{"formula": "Ba5SrO6", "sg": "C2/m", "case": "point defect Na_Ba (site 1 of 3), 1 in 10", "xc": "DFT-PBEsol", "remark": "doubtful: the moment doesn't fit the electron count, so bands are partly filled on this k-mesh", "net spin moment of the cell [μB]": 0.790, "largest spin moment on one atom [μB]": 0.107}
{"formula": "HfZr2TiN2", "sg": "Amm2", "case": "(010) face, 11.5 Å film", "xc": "DFT-PBE", "work function [eV]": 3.37}
{"formula": "InH2F", "sg": "P4/mmm", "xc": "optB88-vdW", "density of states within about 0.4 eV of the Fermi level [states/eV per atom]": 0.053}
{"formula": "IrCuAl2", "sg": "Cmme", "case": "point defect V_Al^0 (12-fold site), 32-atom cell, from the pure elements", "xc": "DFT-PBE", "defect formation energy [eV]": 2.10}
{"formula": "wurtzite gallium arsenide", "case": "(11-20) face, 10.2 Å film", "xc": "DFT-r2SCAN", "mean distance to the nearest neighbour [Å]": 2.431, "distance between the film's outermost nuclei [Å]": 8.387, "shortest distance between two atoms [Å]": 2.399}
{"formula": "C49 zirconium disilicide", "case": "(001) face, 9.2 Å film", "xc": "DFT (LDA)", "work function [eV]": 4.54, "expt.": "ZrSi2 (Cmcm): work function = 3.8 eV (298 K)"}
{"formula": "InSb3SeTe5", "sg": "Pm", "xc": "SevenNet-0+D3(BJ) (machine-learned potential)", "shear modulus (Hill average) [GPa]": 11.35, "Young's modulus (Hill average) [GPa]": 31.32, "Poisson's ratio (Hill average)": 0.379}
{"formula": "Ga4AlP5", "sg": "Cm", "case": "Si substituting for P (site 4 of 5), 1 in 15", "xc": "PET-OMat-S+D3(BJ) (machine-learned potential)", "substitution energy [eV]": 2.27}
{"formula": "K2PtC2", "sg": "P-3m1", "case": "point defect O_i^0, 30-atom cell, from the pure elements", "xc": "MACE-MPA-0 (machine-learned potential)", "defect formation energy [eV]": -1.28}
{"formula": "TiMo3C3N", "sg": "P3m1", "xc": "MACE-MPA-0 (machine-learned potential)", "bulk modulus [GPa]": 330}
{"formula": "YbSi", "sg": "Cmcm", "case": "neutral O interstitial, 32-atom cell, Si-rich", "xc": "DFT-r2SCAN", "defect formation energy [eV]": -4.76}
{"formula": "4H-tin disulfide", "sg": "P63mc", "case": "2D slab, 4 layers", "xc": "PBE+D3(BJ)", "cleavage energy [J/m2]": 0.34}
{"formula": "Pt2Mo-type VNi2", "sg": "Immm", "case": "(001) surface, 15.0 Å film", "xc": "DFT-PBEsol", "surface energy [J/m2]": 3.04}
{"formula": "SnSi4C5", "sg": "I-4", "case": "neutral C-on-Si antisite, 30-atom cell", "xc": "DFT-PBEsol", "mean outward shift of the defect site's first shell of neighbours [Å]": -0.232, "largest shift of a host atom [Å]": 0.240}
{"formula": "InGa5Se3S3", "case": "2D slab", "xc": "MACE-MPA-0 (machine-learned potential)", "energy of mixing from In2SeS and Ga2SeS as such sheets [meV/atom]": 8.285}
{"formula": "Li4BaN2", "sg": "I41/amd", "xc": "DFT-PBEsol", "elastic Debye temperature [K]": 356.3}
{"formula": "Cd3HgSeTe3", "sg": "R3m", "xc": "Stillinger-Weber (force field)", "bulk modulus [GPa]": 45}
{"formula": "L10 AgAu", "sg": "P4/mmm", "case": "(110) surface, 10.3 Å film", "xc": "PET-OMat-S (machine-learned potential)", "surface energy [J/m2]": 0.84}
{"formula": "MoW2S6", "sg": "Cm", "xc": "PBE+D3(BJ)", "remark": "doubtful", "mean electronic relative permittivity": 12.20, "long-wavelength refractive index (mean over directions)": 3.493}
{"formula": "Sb2SeSTe", "sg": "P2/m", "xc": "DFT (LDA)", "hole mass (harmonic mean over directions) [m_e]": 0.171, "shear modulus (Hill average) [GPa]": 28.97, "Young's modulus (Hill average) [GPa]": 72.01, "highest zone-centre vibration of the computed cell [cm⁻¹]": 232.9, "Poisson's ratio (Hill average)": 0.243}
{"formula": "W9Ga2Si16", "sg": "P1", "case": "middle pair", "xc": "DFT-PBE", "remark": "doubtful", "interaction energy of the pair (negative for attraction) [eV]": 0.147}
{"formula": "ThSbTe", "sg": "P4/nmm", "case": "(100) face, 4.4 Å film", "xc": "DFT-r2SCAN", "remark": "doubtful", "density of states within about 0.2 eV of the Fermi level [states/eV per atom]": 0.642}
{"formula": "BaTi2As2O", "sg": "P4/mmm", "case": "point defect F_O, 1 in 4", "xc": "DFT-PBEsol", "density of states within about 0.4 eV of the Fermi level [states/eV per atom]": 0.647}
{"formula": "scandium(III) sulfide", "sg": "Fddd", "case": "point defect Mg_Sc (site 2 of 2), 1 in 16", "xc": "DFT-PBEsol", "lattice constant a [Å]": 7.308, "lattice constant b [Å]": 10.29, "lattice constant c [Å]": 21.81, "mean distance from the doped site to its 6 nearest neighbours [Å]": 2.581, "change in volume per atom [%]": -0.275}